Simulation summary

A Ti atom (bonded to 4 Cl, and to Ru of the surface) of intact adsorbed TiCl4 on clean Ru(0001) surface (coverage 0.99 per nm²) was studied in PBEsol ΔSCF on r2SCAN+rVV10 geometries (remark: not checked against measurements; less sure for a transition metal in a compound), where its core-level Ti 2p3/2 binding-energy shift (relative to Ti bonded to 4 Cl in gaseous TiCl4, after adding the adsorbate-free surface's work function) equals -4.87 eV.
Within r2SCAN molecular dynamics, the recoil ejection of F from the surface of rearranged form of amorphous SiO2 with OH, then modified (added HF: 0.7 per nm²) (kick along the outward normal to the F atom, which has 1 F-Si bond to the surface and lies 1.47 Å below the highest atom, 1.45 nm² cell at 0 K) (remark: not checked against measurements; a learned potential made the glass) is found to have a threshold recoil energy of 8.71 eV and a ratio of the threshold recoil energy to the frozen-atom removal energy of 1.23.
the conversion of adsorbed CH3CH and adsorbed oxygen into adsorbed CH3C and adsorbed OH on Co(0001) was studied in harmonic transition-state theory on rev-vdW-DF2 (remark: this method missed its lab check on barriers), where its log10 of the forward rate constant in s⁻¹ (200 °C, per site at unit coverages) equals 2.9, its log10 of the forward rate constant in s⁻¹ (300 °C, per site at unit coverages) equals 4.8, its log10 of the forward rate constant in s⁻¹ (400 °C, per site at unit coverages) equals 6.1 and its log10 of the backward rate constant in s⁻¹ (300 °C, per site at unit coverages) equals 1.9.
The reaction Zn-O + H2O → Zn-OH + H-O of one molecule with one Zn-O bond in Zn2SiO4 with an amorphous structure (at one 2.07 Å bond picked as typical, with the attacked Zn bonded to 5 O, and the leaving O to 1 Si and 3 Zn at angles of 96°, 117° and 121° to the bond, at the transition state) was studied in r2SCAN+rVV10 (remark: a learned potential made the glass; other bonds change too; a higher saddle may lie on the way), where its Bader charge of the attacked Zn equals 1.37 e, its Bader charge of the leaving O equals -1.49 e, its Bader charge of the molecule's O equals -1.30 e and its Bader charge of the transferred H equals 0.64 e.
the dissociation of an isolated AlOBr molecule into AlO and Br⁻ upon capture of a free electron was studied in CCSD(T)//ωB97X-D3(BJ) (remark: not checked against measurements), where its thermochemical threshold energy at 0 K equals 0.47 eV.
La-for-Hf substitution at the (100)-plane 180° ferroelectric domain wall in o-phase (Pca2_1) Hf0.5Zr0.5O2 (with the tetragonal pattern kept and the polar layers in register, cations ordered in planes that alternate along c, charge -1, defect at (0, 0, 0) of the non-polar parent's cell, one defect per 51 Å² of wall, wall moving with oxygen staying in its cation tetrahedron) was studied in PBEsol on r2SCAN+rVV10 geometries (remark: not checked against measurements; the fixed cell favours places midway through a step; depends on the cell's width; no true barrier, as the top lies below an end in this method; uncorrected for its images' field, which can attract the wall), where its barrier for the wall to step through the defect (easier direction) equals -0.004 eV and its barrier for the wall to step through the defect (harder direction) equals 0.000 eV.
an isolated neutral Sr–Ru atom pair (lowest electronic state found) was studied in scalar-relativistic r2SCAN, where its highest occupied orbital energy (1.4 Å apart) equals -4.36 eV, its highest occupied orbital energy (1.5 Å apart) equals -3.68 eV, its highest occupied orbital energy (1.6 Å apart) equals -3.16 eV, its highest occupied orbital energy (1.8 Å apart) equals -2.47 eV, its highest occupied orbital energy (2 Å apart) equals -3.37 eV and its highest occupied orbital energy (2.2 Å apart) equals -3.54 eV.
the Nb(CH3)3Cl2* + H* -> Nb(CH3)2Cl2* + CH4* step on the Si-terminated NbSi2(10-12) slab was studied in RPBE//rev-vdW-DF2, where its activation barrier from the separately adsorbed reactants equals 0.71 eV.